Computed values

## orthorhombic platinum tetrafluoride [Fdd2]
r²SCAN results
E_nonpolar − E_polar: 285 meV atom⁻¹